Si(111), with one Cl on each top Si atom, surface Si atom (bonded to 3 Si, and to O of the adsorbate; 3.0 Å below the adsorbate-free surface's top heavy atom; one of 2 alike) beside reacted RuO4 (split into ClO2Ru (with Cl from the slab, on Si) and 2 × O (on Si)), coverage 0.87 per nm² by r2SCAN on r2SCAN+rVV10 geometries (remark: other products may be lower) → Bader charge of Si (ground state) 0.87 e, Bader charge of Si (with the core hole, counting its charge) -0.40 e, range of the initial-state Si 2p3/2 shifts over the like atoms (highest less lowest) 0.12 eV